Computed values

Lu<sub>2</sub>AsBi (R-3m), +1.2% (0001) biaxial strain
functional: HSE06
density of states within about 0.2 eV of the Fermi level: 0.108 states/eV per atom
energy relative to the unstrained cell: 2.913 meV/atom
mean in-plane stress, positive in tension: 1.424 GPa

CZTS (Cu<sub>2</sub>ZnSnS<sub>4</sub>) (I-4), -4.5% [001] uniaxial strain, lateral dimensions fixed
functional: PBEsol
calculated band gap: 0.17 eV

K<sub>2</sub>TiBr<sub>4</sub>Cl<sub>2</sub> (I4/mmm, no. 139)
functional: HSE06
calculated band gap: 2.54 eV

NiYSi (P6<sub>3</sub>/mmc)
functional: PET-OMat-S (machine-learned potential)
lowest optical phonon at the zone centre (negative if imaginary): 104.2 cm⁻¹

ordered Sr<sub>0.5</sub>Ca<sub>0.5</sub>PtGe<sub>3</sub> (Amm2), lattice fixed to that of BaSrPt<sub>2</sub>Ge<sub>6</sub>
functional: PET-OMat-S (machine-learned potential)
lowest optical phonon at the zone centre (negative if imaginary): 64.56 cm⁻¹

PtPdMg<sub>2</sub>Ca (Cmcm)
functional: r²SCAN
remark: without LO-TO splitting
highest zone-center phonon: 336 cm-1

SmNi2P2 (Fmmm)
functional: HSEsol
volume: 13.9 Å³/atom

GeSi5 (I-4m2), -2.4% uniaxial strain along [001], other dimensions held
functional: rev-vdW-DF2
energy relative to the unstrained cell: 5.593 meV/atom
uniaxial stress, positive in tension: -3.583 GPa

rock-salt NaBr (Fm-3m), +3.38% shear strain between [110] and [001]
functional: TM
energy relative to the unstrained cell: 1.221 meV/atom
shear stress: 0.487 GPa

PbInIr<sub>2</sub> (P4/mmm)
functional: PBEsol
lowest optical phonon at the zone centre (negative if imaginary): 64.38 cm⁻¹

Co<sub>3</sub>GeAl<sub>2</sub> (P4/mmm)
functional: HSE12
magnetic moment: 0.42 μB/atom

Sn<sub>3</sub>Pb<sub>2</sub>MgTe<sub>6</sub> (C2/m)
functional: LDA
remark: doubtful: it includes the strain energy of another functional's geometry
formation energy: -0.34 eV/atom

ordered Cs<sub>0.5</sub>Rb<sub>1.5</sub>TlInTe<sub>2</sub> (Pm)
functional: PBEsol
electron effective mass: 0.56 m_e

Al<sub>2</sub>CaC<sub>2</sub> (P-3m1)
functional: r²SCAN
density: 3.021 g/cm³
mean distance to the nearest neighbour: 2.182 Å
lattice constant a: 3.461 Å
lattice constant c: 6.256 Å
mean distance from the Ca site to its 12 nearest neighbours: 2.868 Å

AlBP<sub>2</sub> (P-4m2), at 4 GPa
functional: HSE06
calculated band gap: 1.31 eV

PbMg<sub>2</sub>SiAs<sub>4</sub> (I-4)
functional: r²SCAN
lattice constant a: 6.018 Å
lattice constant c: 11.58 Å
density: 4.623 g/cm³
mean distance to the nearest neighbour: 2.469 Å

Ga<sub>2</sub>Ni<sub>4</sub>AgCo (I4/mmm)
functional: PBEsol
volume: 11.9 Å³/atom

MgZn3O4 (R-3m), at 2 GPa
functional: PET-OMat-S (machine-learned potential)
mean lattice thermal conductivity at 300 K: 4.660 W/(m K)
lattice thermal conductivity across the c axis at 300 K: 5.295 W/(m K)
lattice thermal conductivity along the c axis at 300 K: 3.390 W/(m K)
mean lattice thermal conductivity at 300 K with a single isotope of each element: 4.714 W/(m K)

W3NbMo2Ru3Ni3 (P-1)
functional: PET-OMat-S (machine-learned potential)
formation energy: -0.02 eV/atom

ZnBi2SnO6 (R3)
functional: PBEsol
elastic constant C13: 50.41 GPa
elastic constant C33: 125.8 GPa
elastic constant C44: 29.72 GPa
Poisson's ratio (Hill average): 0.367
longitudinal speed of sound in a polycrystal: 4.018 km/s
transverse speed of sound in a polycrystal: 1.842 km/s

Al<sub>2</sub>GaZnLa (Imm2)
functional: r²SCAN
density of states within about 0.2 eV of the Fermi level: 0.257 states/eV per atom
Drude plasma energy (mean over directions): 3.573 eV
resistivity times mean free path, ρλ (mean over directions): 27.76 10⁻¹⁶ Ω m²

LaKSe<sub>2</sub> (P6<sub>3</sub>/mmc)
functional: SevenNet-0 (machine-learned potential)
bulk modulus: 31 GPa

AlB2-type yttrium disilicide, ε_[0001] = +1.6%, uniaxial
functional: r²SCAN
density of states within about 0.2 eV of the Fermi level: 0.551 states/eV per atom
mean Fermi velocity: 7.369 10⁵ m/s
uniaxial stress, positive in tension: 1.911 GPa

Au3TaSe4 (P-43m)
functional: LDA
formation energy: -0.27 eV/atom